wurtzite gallium nitride [P6₃mc, no. 186], lithium–sulfur defect pair (Li_Ga–S_N), charge 0, spin 1/2, about Cs symmetry, nucleus: Ga with 4 N at 1.94 to 1.95 Å, 3.52 Å from the atom with the most spin by PBEsol on HSE06 geometries (remark: the isotropic part lacks core polarization) -> gallium-69 contact hyperfine constant -13.3 MHz, Ga-69 dipolar hyperfine constant A_dip (A∥ = A_iso + 2A_dip) 0.53 MHz
hydroxylated hexagonal La₂O₃(0001) with a surface OH concentration of 10.0 × 10¹⁴ cm⁻², surface O atom (bonded to H and 3 La; 0.2 Å below the adsorbate-free surface's top heavy atom) beside reacted SiHCl3 (split into Cl2HSi (on O) and Cl (on La)), coverage 0.83 × 10¹⁴ cm⁻² by r2SCAN ΔSCF on r2SCAN+rVV10 geometries (remark: its lab check passed, but had no case like this; one of several forms of this termination; the surface is metastable, as it has a lower form; the substrate's O line converged slowly; other products may be lower; a little less sure, as it converged slowly) -> ΔBE(O 1s) vs. the substrate peak 1.97 eV, final-state (screening) contribution to the O 1s binding energy shift from the substrate line 1.35 eV
[As(C₃H₂O₄)(OH)₂]− in water, seesaw, singlet, ligand bound by 2 carboxyl O; ligand, in any protonation state: malonate by ωB97M-V/SMD//B3LYP-D4 with no outer waters -> minimum Wiberg bond order between As and a carboxyl O of the ligand 0.14, largest arsenic–carboxyl oxygen Wiberg bond order 0.59, WBI_min(As–OH) 0.80, max. WBI(As–OH) 0.82
bilayer of GaSe-type Ga2SeTe (Se-Ga-Ga-Te from the bottom) on ZrSe2 in AbC CbbC stacking, stacking sequence read from the bottom up, capital letters denote anions, lattice-matched by strain by HSE06-D3(BJ) on r2SCAN+rVV10 geometries (remark: not checked against measurements) -> Δφ (electrostatic potential in vacuum, above minus below) 426.7 mV
Co (cobalt) [Fm3̄m, no. 225], atomic F adsorbate on the (111)-oriented surface, F* on the fcc site in the middle of the terrace (CN = 3 to terrace Co), one adsorbate per 7.3 Å step length, non-reconstructed (332) vicinal slab, 11.3 Å terraces, close-packed B-step with a triangular microfacet by DFT-PBEsol -> μ(F) 0.1 Bohr magnetons
amorphous In-Ga-Zn-O (In:Ga:Zn = 1:3:6), O atom (bonded to 1 Ga and 3 Zn at 1.85 to 2.06 Å), pristine, quenched model 8 by r2SCAN with semicore states (remark: such values missed their lab check; a learned potential made the glass) -> ¹⁷O quadrupolar coupling constant C_Q -3.85 MHz
fluorinated β-Ga2O3(010), with 11.6 F per nm², ligand transfer F* + SiBr4 → Br* + SiFBr3, which hands Br to a top Ga atom (originally bonded to 3 F and 2 O), 1.37 nm² cell by RPBE//r2SCAN+rVV10 (remark: r2SCAN+rVV10 missed its lab check on barriers; a more strongly bound state lies off this path; the saddle covers only part of the step; the surface is metastable, as it has a lower form) -> max_(i<j) (Ej − Ei) along the reaction path, including desorption 1.32 eV
amorphous In-Ga-Zn-O (In:Ga:Zn = 3:1:1), O atom (bonded to 3 In and 1 Ga at 2.00 to 2.29 Å), pristine, quenched model 5 by r2SCAN with semicore states (remark: such values missed their lab check; a learned potential made the glass) -> ¹⁷O quadrupolar coupling constant C_Q 1.79 MHz
loss of one O atom from adsorbed CCHCH₂O to the Pt(111) surface, leaving CH₂CHC* and O* by RPBE//rev-vdW-DF2 (remark: not checked against measurements) -> reaction energy with each species adsorbed separately 0.06 eV
hafnon (hafnium silicate), phosphorus–phosphorus defect pair (P_Si–P_Si), minimum-energy configuration at every charge state by hybrid DFT (HSE06) (remark: the pair may not be bound; not checked against measurements) -> ΔV_rel (q = -2, EF = EV) 9.0 Å^3, Ω_rel for q = -2 with EF at the conduction-band minimum 1.1 Å^3, strain derivative of the defect formation energy, dE_f/dε, for biaxial tension in the (001) plane, q = -2, EF at the VBM -148 meV/%, strain derivative of the defect formation energy for uniaxial stress along [100] (tensile strain positive), charge state -2, EF at the VBM, minimum over defect orientations -77 meV/%, maximum strain derivative of the defect formation energy over orientations, uniaxial tension along [100], charge state -2, Fermi level at the VBM -63 meV/%
amorphous In-Ga-Zn-O (In:Ga:Zn = 2:3:1), O atom (bonded to 2 In and 1 Ga; to 3 In and 1 Ga without the defect; 3.40 Å from the defect) at interstitial H (charge +1; as a hydroxyl; nearest metals Ga at 2.4 Å, In at 2.5 Å, Ga at 2.5 Å, Ga at 2.8 Å and Ga at 3.0 Å) by DFT (r2SCAN) (remark: such values missed their lab check; a learned potential made the glass; includes a lasting rearrangement of the glass) -> ¹⁷O quadrupolar coupling constant C_Q -3.62 MHz, EFG asymmetry parameter η 0.76
clean Al(110) + 2.2 F/nm², recoil ejection of F from the surface, outward normal impulse on an outermost fluorine atom bound to 1 surface aluminum atom, 0.90 nm² simulation cell at 0 K by PBEsol on r2SCAN geometries (remark: the same calculation in r2SCAN missed its lab check on differences between elements' cohesive energies) -> neutral F removal energy at frozen geometry 5.71 eV
reaction MoF* → Mo* + F* on Si-terminated Mo₃Si(110) precovered with 14.8 Si per nm², periodic surface cell of 1.35 square nanometres by RPBE//rev-vdW-DF2 (remark: the surface itself rearranges; the layer has a lower arrangement that the search missed; the barrier may be too high, as the path starts above the reactants' lowest state; the saddle has no imaginary mode on a rigid slab; a lower path, on which other bonds change too, may exist) -> transition-state energy relative to the adsorbed reactant 1.01 eV
wurtzite AlN [P63mc], Ge on Al's site next to a vacancy of N, charge -3, spin 1/2, about Cs symmetry, nucleus: Al with 4 N at 1.83 to 2.02 Å, 2.77 Å from the atom with the most spin by r2SCAN on HSE06 geometries (remark: the isotropic part lacks core polarization) -> ²⁷Al isotropic hyperfine coupling constant -5.48 MHz, axial part b of the aluminum-27 hyperfine interaction (A∥ = A_iso + 2b) 0.21 MHz
amorphous In2O3, O atom (neighbours In at 2.06 Å (which has 5 O), In at 2.07 Å (5 O), In at 2.07 Å (6 O); 2.51 Å from the defect) at an O vacancy (charge 0; the missing O was bonded to 4 In; nearest metals In at 1.9 Å, In at 2.0 Å, In at 2.4 Å, In at 2.5 Å and In at 3.6 Å) by LAK on r2SCAN geometries (remark: such values missed their lab check; a learned potential made the glass; it may ionize in a larger cell) -> ¹⁷O quadrupolar coupling constant C_Q 5.17 MHz, EFG asymmetry parameter η 0.43
clean rutile TiO₂(110), reaction AlMe3 → AlMe2* + Me* (dissociative adsorption), 1.15 nm² simulation cell by RPBE//r2SCAN+rVV10 (remark: not checked against measurements; sensitive to the slab's thickness) -> E_ads before reaction (negative = bound) -0.06 eV, best-site reaction energy, separated reactants to product (best of the sites found) -0.78 eV
hydroxylated α-Al₂O₃(0001) (15.3 bridging OH/nm²), band of the antisymmetric Mo-F stretch of F bonded to Mo (mixed with the bend of OH bonded to two Al; the higher in wavenumber of 2 such; 2 modes per cell) at the reacting site after the step O-H* + MoF6 → O-MoF5* + HF, slab model with a cell area of 1.4 nm² by DFT-PBEsol (remark: not checked against measurements; the product may have lower forms; less sure, as it couples to atoms that were held; rough, from few k-points) -> IR intensity per cell summed over both in-plane directions 590 km/mol
bare GaAs(110), reaction MeOH → OMe* + H* (dissociative adsorption), 1.35 nm² cell by RPBE//r2SCAN+rVV10 (remark: not checked against measurements) -> E_ads before reaction (negative = bound) -0.31 eV, energy of the product relative to the separated reactants 0.56 eV, best-site reaction energy, separated reactants to product (best of the sites found) 0.10 eV
clean W(110) + 4.7 O/nm², recoil ejection of W from the surface, outward kick perpendicular to the surface on the W atom (10 W-W plus 2 W-O surface bonds, 1.15 Å below the top atom), 0.85 nm² supercell at 0 K by r2SCAN molecular dynamics (remark: not checked against measurements; the free atom's calculated spin isn't the real one's) -> outward kinetic energy of escaped tungsten (estimated, 12.58 eV recoil) 0.23 eV, outward kinetic energy of escaped tungsten (estimated, 13.27 eV recoil) 0.96 eV, outward kinetic energy of escaped tungsten (estimated, 15.66 eV recoil) 3.27 eV
ZrO2 [P42/nmc], tetragonal structure, in tension along [100], other stresses relaxed by DFT (r2SCAN) -> lowest normal-mode frequency of a small supercell at tensile strain ε = 1% (centre-of-mass translations omitted, negative for an unstable mode) 2.26 THz
polar orthorhombic Hf₀.₇₅Zr₀.₂₅O₂ with Ti substituting for 6.25% of the cations, zero stress, single Hf₂₃Zr₇Ti₂O₆₄ SQS cell, homogeneous polarization switching with polar and spacer layers interchanged by DFT (r2SCAN) (remark: not checked against measurements) -> E_reversed − E_initial (dopants fixed in place) -1.5 meV per formula unit, spontaneous polarization Ps (half the switched charge along c) 50.9 μC/cm2
one H₂O molecule on free-standing graphene with an N_4V_2 defect (a divacancy whose 4 rim atoms are N), physisorbed by r2SCAN+rVV10 (remark: the molecule can also react with the sheet) -> distance dCM along the surface normal from the sheet's mid-plane to the centre of mass 2.29 Å, lateral distance of the center of mass from the defect center 0.33 Å, angle between the line from the molecule's O to the mean of its H and the normal that points away from the sheet 136 degrees, QTAIM charge of the molecule -0.02 e, nearest H–N distance (H in the molecule, N in the sheet) 2.10 Å, longest O–H bond in the molecule 0.978 Å
the gas-phase ion-pair formation e⁻ + Cr(CO)4(NH3) → Cr(CO)3(NH3)⁻ + CO⁺ + e⁻ by ωB97M-V//ωB97X-D3(BJ) (remark: not checked against measurements; the double hybrid and the other functionals disagree) -> thermodynamic threshold energy at 0 K 15.14 eV
CoAl (cobalt aluminide) [Pm3̄m, no. 221], anti-site disordering, S = 0.91 on a scale from 0 (random) to 1 (ordered), ferromagnetic start, no lattice vibrations, directional average by LDA + Kubo-Greenwood on PBEsol geometries (remark: not checked against measurements; from only two cells; a cell was relaxed with other moments than it ended with) -> ρ0↑ (↑ = spin parallel to the starting moments) 200 micro-ohm cm, ρ0↓ (↓ = spin antiparallel to the starting moments) 350 micro-ohm cm
Pmc21 MgZnO₂ doped with 1.3×10^21 cm^-3 Al on Zn sites (6.25% substitution), ordered alloy, periodically repeated neutral dopants, lattice constants fixed at the undoped r2SCAN values, no SOC by DFT (r2SCAN) (remark: the same calculation in HSE06 missed its lab check) -> optical band gap widening of the undoped host with the same number of electrons in the rigid-band model 1.109 eV, electron effective mass from the plasma frequency (undoped host, rigid bands, same n) 0.506 m₀, unscreened free-carrier plasma energy from rigid filling of the undoped host's conduction bands to the same electron concentration 1.90 eV
Al₃Hf [I4/mmm, no. 139], freestanding 0.81-nm-thick (101)-oriented thin film, D0_22, 9-layer slab, both surfaces Al-terminated, cleavage plane 0.90 Å above the next Al plane by PBEsol on rescaled r2SCAN geometries (remark: not checked against measurements; partly reconstructed from the ideal cut) -> E − E_bulk per atom (0 K, μ of excess atoms set to that of metallic Al) 0.424 eV per atom, excess energy per unit nominal surface area at 0 K with metallic aluminum as the reference for surplus atoms 1.61 J/m2
NbSi2 [P6222], free-standing 1.76 nm thick (0001) film, 8 atomic layers, 300 K, current along [10-10] by PBEsol + non-self-consistent spin-orbit coupling on rescaled r2SCAN geometries (remark: not checked against measurements) -> width-normalized ballistic conductance 9.07 G₀/nm, specific ballistic conductance Gb/A 0.402 ×10¹⁵ S/m², ballistic G/A as a fraction of the bulk value 1.15, conductivity relative to bulk at the same constant relaxation time 0.809
sphalerite-type cadmium telluride, chromium-for-cadmium substitution, spin state with total moment 3 μB for defect charge +1 and 4 μB for defect charge 0 by DFT (r2SCAN) -> offset ΔQ of the potential energy curve minima for charge states +1 and 0 5.52 amu^½ Å, maximum displacement of any atom between the q = +1 and q = 0 geometries 0.17 Å
ordered Hf₀.₅Zr₀.₅O₂ [Cmmm, no. 65], cadmium-for-zirconium substitution by hybrid DFT (HSE06) (remark: this charge state isn't settled) -> Cd–O nearest-neighbour bond length for charge +2 2.11 Å, Cd off-site displacement, q = +2 0.25 Å, Cd–O nearest-neighbour bond length for charge +1 2.08 Å, Cd off-site displacement, q = +1 0.45 Å, Cd–O nearest-neighbour bond length for charge -2 2.21 Å, Cd off-site displacement, q = -2 0.01 Å
amorphous In-Zn oxide (In:Zn = 1:3), Zn atom (bonded to 3 O; to 4 O without the defect; 1.48 Å from the defect) at an O vacancy with one H 3.9 Å away (charge -1; as H on metal; the missing O was bonded to 1 In and 3 Zn; the metals nearest to the vacant site are Zn at 1.5 Å, Zn at 1.7 Å, Zn at 1.8 Å, Zn at 2.6 Å and Zn at 2.9 Å) by LAK on r2SCAN geometries (remark: such values missed their lab check; a learned potential made the glass; metals trap two of the electrons, and in HSE06 such forms are almost never as stable as charge +1) -> ⁶⁷Zn NQCC (C_Q) 14.5 MHz
oxygen vacancy in amorphous In–W–O (In:W = 14:1), averaged over sites by HISS (remark: a learned potential made the glass; not checked against measurements) -> lowest single-hop barrier, charge +2, vacancy moving 0.62 eV
reconstructed bare β-Si₃N₄(0001), one impact of a neutral 15 eV Ar atom, impact along the surface normal, aimed at 0.1 Å from the centre of the broadest gap between the top-lying atoms, b = 0.24 Å relative to N 1.7 Å below the top and b = 1.54 Å relative to Si 1.9 Å below the top, slab at 0 K, depths from the host's highest atom, sign negative above it by r2SCAN molecular dynamics (remark: one trajectory, not a mean) -> Ek(projectile) at t = 1.3 fs 15.02 eV, Ek(projectile) at t = 8.9 fs 14.72 eV, Ek(projectile) at t = 16.8 fs 12.52 eV, Ek(projectile) at t = 24.1 fs 6.51 eV, Ek(projectile) at t = 28.2 fs 3.47 eV, Ek(projectile) at t = 64.9 fs 1.04 eV